First-principles data

DFT-HSE06 gives a (100)-oriented surface of NbCoAl in Pnma (6.0 Å slab) a mean density of states in a window of roughly ±0.2 eV centred on EF of 0.630 states/eV per atom.
r²SCAN+D3(BJ) gives BiSbSSeTe in Pm an E_f of -0.31 eV atom⁻¹.
DFT-r2SCAN gives a (101̄0)-oriented surface of Mg₆PtGa₂ in P6̄2m (13.4 Å slab) a surface formation energy of 0.87 J m⁻².
DFT-r2SCAN predicts that a Ti_Zr center in Ba₂ScZrO₆ in Fm3̄m (substitution level 1/4) (remark: doubtful) has an energy of substitution of 0.60 eV.
WC gives Ba₃CoC₄ in P1̄ a mean density of states in a window of roughly ±0.4 eV centred on EF of 0.492 states/eV per atom.
AM05+SOC gives La₆CoSn₂ in P6̄2m a mean density of states in a window of roughly ±0.4 eV centred on EF of 1.211 states/eV per atom.
DFT-r2SCAN gives Ag₅Cu₃ in R3m a mean density of states in a window of roughly ±0.2 eV centred on EF of 0.268 states/eV per atom.
DFT-r2SCAN gives a V_As⁰ center (site 2 of 3) in Al₅As₃Sb₂ in R3m (40-site supercell) a mean radial shift ⟨Δr⟩ of the defect's first neighbours (negative if inward) of -0.364 Å and a largest host-atom relaxation distance of 1.026 Å.
DFT-HSE06 gives CoBiAsO₅ in P1̄ a theoretical largest Eg near the Fermi energy of 3.934 eV, a theoretical occupied-unoccupied gap of 3.934 eV and a maximum local spin moment of 2.698 μB.
DFT (LDA) predicts that Mo6Ni7 in R-3m has a theoretical VBM–CBM gap of 0.00 eV.
DFT-PBEsol gives a Cl_N center in V₃Ga₂N in P4₁32 (substitution level 1/4) an energy of substitution of 3.08 eV.
DFT-HSE06 gives a Cu_Rh⁰ center in MgRhCu₂ in P4/mmm (32-atom cell, μi = μi(pure element)) (remark: doubtful: it includes the strain energy of another functional's geometry) a formation energy of 0.37 eV.
DFT-PBEsol gives a Pt_Ni center in Ni₂Si₃ in P6₃/mmc (substitution level 1/12) a mean density of states in a window of roughly ±0.4 eV centred on EF of 0.276 states/eV per atom.
MS0 predicts that SrCaMg₂Hg₄Al₄ in C2/m (remark: doubtful: it includes the strain energy of another functional's geometry) has an alloy formation enthalpy from the P3̄m1 parent compounds CaMgHg₂Al₂ and SrMgHg₂Al₂ of 5.518 meV atom⁻¹.
vdW-DF3-opt1 predicts that a (112̄0)-oriented surface of Zr₆AlO in R3̄ (12.5 Å slab) has a work function φ of 3.74 eV.
DFT-r2SCAN predicts that a Bᵢ⁰ center in BaZnIn₃ in I4mm (25-atom cell, μi = μi(pure element)) has a formation energy of 2.70 eV.